First-principles data

ωB97M-V/C-PCM//B3LYP-D4 run on aqueous cleavage of the Ga-O bond of Ga(OH)2(H2O)-OSn(OH)3 (a cluster model of an oxide of In, Ga, Zn or Sn, such as IGZO or ITO) by HF with H3O⁺, 3 additional explicit water molecules, 1 M preassociated etchant, incoming ligand binds to the metal first (remark: this method missed its lab check; the metal has fewer neighbors than in many solids, so may react far more easily than its film; the metal may hold too few waters; ωB97M-V's barriers on metals are below measured ones; forms with a further bridge, which can be much lower, were left out) finished: Gibbs energy barrier at 25 °C (largest rise from the reactants or any minimum reached first) = 26.0 kJ/mol, log10 of the Eyring rate per bond in s⁻¹ (25 °C, 1 mol/L of preassociated etchant) = 8.2
ωB97M-V/SMD//B3LYP-D4 run on Si-Si bond-breaking attack of OH⁻(aq) on the SiH(SiH3)F-SiH3 cluster model of silicon, extra explicit waters: 3, etchant: 1 M, mechanism: associative (remark: this method missed its lab check; rough, as its top isn't a saddle) finished: Gibbs energy barrier at 25 °C (largest rise from the reactants or any minimum reached first) = 34.3 kJ/mol, log10 of the Eyring rate per bond in s⁻¹ (25 °C, 1 mol/L of etchant) = 6.8
ωB97M-V/C-PCM//B3LYP-D4 run on aqueous Ge-Si scission with OH⁻ as the etching species (Ge(SiH3)F2-SiH3 cluster for SiGe), extra explicit waters: 3, etchant: 1 M, mechanism: associative (remark: this method missed its lab check; ωB97M-V's barriers for Ge and SiGe are far above those from measured etch rates) finished: Gibbs energy barrier at 25 °C (largest rise from the reactants or any minimum reached first) = 117.9 kJ/mol, log10 of the Eyring rate per bond in s⁻¹ (25 °C, 1 mol/L of etchant) = -7.9
ωB97M-V/SMD//B3LYP-D4 run on breaking of the Si-Ge bond in a cluster model of SiGe, Si(GeH3)F2-GeH3, on reaction with HF in the aqueous phase, 3 extra explicit H2O, [etchant] = 1 M, associative alternative to the lowest pathway found (remark: this method missed its lab check; ωB97M-V's barriers for Ge and SiGe are far above those from measured etch rates) finished: Gibbs energy barrier at 25 °C (largest rise from the reactants or any minimum reached first) = 64.2 kJ/mol
ωB97M-V/SMD//B3LYP-D4 run on aqueous cleavage of the Al-N bond of [Al(OH)3-NH2]⁻ (a cluster model of AlN in an alkali) by acid hydrolysis with H3O⁺, 3 more waters included explicitly, 1 mol dm⁻³ etchant, proceeds by hydrolysis (remark: this method missed its lab check; the metal has fewer neighbors than in many solids, so may react far more easily than its film; the metal may hold too few waters; ωB97M-V's barriers on metals are below measured ones) finished: Gibbs energy barrier at 25 °C (largest rise from the reactants or any minimum reached first) = 29.1 kJ/mol, log10 of the Eyring rate per bond in s⁻¹ (25 °C, 1 mol/L of etchant) = 7.7
LC-ωPBE-D3(BJ)/SMD//B3LYP-D4 run on the aqueous cleavage of the Si-Si bond of Si(OH)3-SiH3 (a cluster model of silicon) by HF2⁻, 6 further explicit waters, etchant at 1 mol/L, an alternative to the lowest path found, associative path (remark: this method missed its lab check) finished: Gibbs energy barrier at 25 °C (largest rise from the reactants or any minimum reached first) = 82.3 kJ/mol
LC-ωPBE-D3(BJ)/SMD//B3LYP-D4 run on aqueous-phase hydrolysis of the Si–O linkage in Si(CH3)(OH)2-OSiH3, a cluster mimicking a low-dielectric-constant organosilicate, with the assistance of H3PO4, 3 added explicit waters, c(etchant) = 1 mol/L, direct no-adduct path instead of the lowest path located (remark: this method missed its lab check) finished: Gibbs energy barrier at 25 °C (largest rise from the reactants or any minimum reached first) = 100.7 kJ/mol
r²SCAN-D4/SMD//B3LYP-D4 run on the aqueous cleavage of the Sn-O bond of Sn(OH)3-OGa(OH)2(H2O) (a cluster model of an oxide of In, Ga, Zn or Sn, such as IGZO or ITO) by HF2⁻, 3 further explicit waters, etchant at 1 mol/L, a path on which the metal first binds the new group (remark: this method missed its lab check; the metal has fewer neighbors than in many solids, so may react far more easily than its film; the metal may hold too few waters; ωB97M-V's barriers on metals are below measured ones; forms with a further bridge, which can be much lower, were left out) finished: Gibbs energy barrier at 25 °C (largest rise from the reactants or any minimum reached first) = 44.6 kJ/mol, log10 of the Eyring rate per bond in s⁻¹ (25 °C, 1 mol/L of etchant) = 5.0
PBE0-D3(BJ)/SMD//B3LYP-D4 run on F⁻-induced scission of the Si-Cl bond of the halogen-etched Si model cluster Si(SiH3)3-Cl in water, no further explicit waters, etchant at 1 mol/L, direct path with no adduct (remark: this method missed its lab check; rough, as its top isn't a saddle; with so few waters the separated reactants lie too high, so the etchant seems too reactive) finished: Gibbs energy barrier at 25 °C (largest rise from the reactants or any minimum reached first) = 24.0 kJ/mol, log10 of the Eyring rate per bond in s⁻¹ (25 °C, 1 mol/L of etchant) = 8.6
LC-ωPBE-D3(BJ)/SMD//B3LYP-D4 run on aqueous cleavage of the Ga-O bond of Ga(OH)2(H2O)-OSn(OH)3 (a cluster model of an oxide of In, Ga, Zn or Sn, such as IGZO or ITO) by water, neat H₂O, hydrolytic route, 3 added explicit H₂O (remark: this method missed its lab check; the metal has fewer neighbors than in many solids, so may react far more easily than its film; the metal may hold too few waters; ωB97M-V's barriers on metals are below measured ones; forms with a further bridge, which can be much lower, were left out) finished: Gibbs energy barrier at 25 °C (largest rise from the reactants or any minimum reached first) = 27.6 kJ/mol, log10 of the Eyring rate per bond in s⁻¹ (25 °C, in pure water) = 8.0
ωB97M-V/SMD//B3LYP-D4 run on aqueous Si–N bond cleavage in SiF3-N(SiH3)2 (Si3N4 cluster model) by H2O with the assistance of HF, 3 extra explicit H2O, [etchant] = 1 M, associative alternative to the lowest pathway found (remark: this method missed its lab check; a structure keeps a stray imaginary mode; ωB97M-V's Si-N barriers are far below those from measured etch rates) finished: Gibbs energy barrier at 25 °C (largest rise from the reactants or any minimum reached first) = 71.1 kJ/mol
r²SCAN-D4/SMD//B3LYP-D4 run on Si-O bond-breaking reaction in wet etching of As-doped oxide (modeled as a Si(OH)3-OAs(OH)2 cluster) by aqueous OH⁻, extra explicit waters: 3, etchant: 1 M, mechanism: associative (remark: this method missed its lab check) finished: Gibbs energy barrier at 25 °C (largest rise from the reactants or any minimum reached first) = 42.3 kJ/mol, log10 of the Eyring rate per bond in s⁻¹ (25 °C, 1 mol/L of etchant) = 5.4
r²SCAN-D4/SMD//B3LYP-D4 run on aqueous cleavage of the Si-O bond of Si(OH)-O at a corner of the prism Si6O9, on the edge between its two triangles, whose other corners bear H (a cluster model of SiO2) by water, associative pathway in pure water, 3 extra explicit H2O (remark: this method missed its lab check) finished: Gibbs energy barrier at 25 °C (largest rise from the reactants or any minimum reached first) = 84.1 kJ/mol, log10 of the Eyring rate per bond in s⁻¹ (25 °C, in pure water) = -1.9
ωB97M-V/C-PCM//B3LYP-D4 run on Si–N bond-breaking step in wet etching of silicon nitride by aqueous H3PO4 (Si(OH)-NH at one corner of a Si4(NH)6 cage cluster, H at the others), 3 added explicit waters, c(etchant) = 1 mol/L, direct no-adduct path instead of the lowest path located (remark: this method missed its lab check; ωB97M-V's Si-N barriers are far below those from measured etch rates) finished: Gibbs energy barrier at 25 °C (largest rise from the reactants or any minimum reached first) = 25.5 kJ/mol
PBE0-D3(BJ)/SMD//B3LYP-D4 run on Si–Si bond-breaking reaction between water and SiH2(OH)-Si(GeH3)3 (a cluster representing SiGe) under aqueous conditions, microsolvated by 3 additional waters, in pure water, direct adduct-free channel (remark: this method missed its lab check) finished: Gibbs energy barrier at 25 °C (largest rise from the reactants or any minimum reached first) = 83.0 kJ/mol, log10 of the Eyring rate per bond in s⁻¹ (25 °C, in pure water) = -1.7
DLPNO-CCSD(T)/CBS//B3LYP-D4 plus ωB97M-V/SMD solvation run on cleavage of the Ge–Si bond by aqueous F⁻ in the GeHF2-SiH3 cluster model of SiGe, 3 extra explicit H2O, [etchant] = 1 M, associative alternative to the lowest pathway found (remark: this method missed its lab check; rough, as a constrained structure stands in for a saddle; ωB97M-V's barriers for Ge and SiGe are far above those from measured etch rates) finished: Gibbs energy barrier at 25 °C (largest rise from the reactants or any minimum reached first) = 174.4 kJ/mol
ωB97M-V/C-PCM//B3LYP-D4 run on the aqueous oxidation of the Si-Si bond of Si(OH)3-SiH2OH (a cluster model of silicon) by HO2⁻, 3 further explicit waters, etchant at 1 mol/L, an alternative to the lowest path found, multistep oxidation (remark: this method missed its lab check) finished: Gibbs energy barrier at 25 °C (largest rise from the reactants or any minimum reached first) = 28.1 kJ/mol
LC-ωPBE-D3(BJ)/SMD//B3LYP-D4 run on aqueous-phase oxidation of SiHF2-SiH3 (a model cluster for silicon) by HO2⁻ at the Si-Si bond, 3 addl. explicit H2O, 1 M etchant, alt. path (not lowest found), stepwise oxidation (remark: this method missed its lab check; rough, as a constrained structure stands in for a saddle) finished: Gibbs energy barrier at 25 °C (largest rise from the reactants or any minimum reached first) = 76.7 kJ/mol
ωB97M-V/SMD//B3LYP-D4 run on the aqueous cleavage of the In-Sb bond of InCl2(H2O)-SbH2 (a cluster model of InSb) by water, 3 further explicit waters, in pure water, hydrolysis (remark: this method missed its lab check; the metal has fewer neighbors than in many solids, so may react far more easily than its film; the metal may hold too few waters; ωB97M-V's barriers on metals are below measured ones) finished: Gibbs energy barrier at 25 °C (largest rise from the reactants or any minimum reached first) = 123.1 kJ/mol, log10 of the Eyring rate per bond in s⁻¹ (25 °C, in pure water) = -8.8
r²SCAN-D4/SMD//B3LYP-D4 run on Si-O cleavage by aqueous HF/HCl in a Si(OSiH3)(OH)2-OSiH3 cluster representing SiO2, 1 M pre-complexed etchant, +3 explicit H2O, associative route, alternative to the lowest route found (remark: this method missed its lab check) finished: Gibbs energy barrier at 25 °C (largest rise from the reactants or any minimum reached first) = 59.4 kJ/mol
ωB97M-V/C-PCM//B3LYP-D4 run on aqueous cleavage of the In-O bond of [In(OH)3-OSi(OH)3]⁻ (a cluster model of a silicate of In) by F⁻, extra explicit waters: 3, etchant: 1 M, path: new group binds to the metal first (remark: this method missed its lab check; continuum solvation is poor at so high a charge; the metal has fewer neighbors than in many solids, so may react far more easily than its film; the metal may hold too few waters; ωB97M-V's barriers on metals are below measured ones; forms with a further bridge, which can be much lower, were left out) finished: Gibbs energy barrier at 25 °C (largest rise from the reactants or any minimum reached first) = 29.0 kJ/mol, log10 of the Eyring rate per bond in s⁻¹ (25 °C, 1 mol/L of etchant) = 7.7
ωB97M-V/C-PCM//B3LYP-D4 run on HCl-induced Ti–N bond rupture in the oxidized titanium nitride surface model Ti(OH)3-NHTi(OH)3 under aqueous conditions, 3 additional explicit water molecules, 1 M preassociated etchant, incoming ligand binds to the metal first (remark: this method missed its lab check; the metal has fewer neighbors than in many solids, so may react far more easily than its film; the metal may hold too few waters; ωB97M-V's barriers on metals are below measured ones; forms with a further bridge, which can be much lower, were left out) finished: Gibbs energy barrier at 25 °C (largest rise from the reactants or any minimum reached first) = 0.0 kJ/mol, log10 of the Eyring rate per bond in s⁻¹ (25 °C, 1 mol/L of preassociated etchant) = 12.8
r²SCAN-D4/SMD//B3LYP-D4 run on the aqueous cleavage of the Si-N bond of Si(OH)-NH at a corner of the cage Si4(NH)6, whose other corners bear H (a cluster model of silicon nitride) by HF with H3O⁺, 3 further explicit waters, etchant at 1 mol/L, its parts already together, an alternative to the lowest path found, associative path (remark: this method missed its lab check; ωB97M-V's Si-N barriers are far below those from measured etch rates) finished: Gibbs energy barrier at 25 °C (largest rise from the reactants or any minimum reached first) = 19.9 kJ/mol
PBE0-D3(BJ)/SMD//B3LYP-D4 run on aqueous reaction of HF with Si(NH2)2F–NH2 (a molecular model of silicon nitride) to cleave the Si–N linkage, 3 extra explicit H2O, [etchant] = 1 M, associative alternative to the lowest pathway found (remark: this method missed its lab check; ωB97M-V's Si-N barriers are far below those from measured etch rates) finished: Gibbs energy barrier at 25 °C (largest rise from the reactants or any minimum reached first) = 48.9 kJ/mol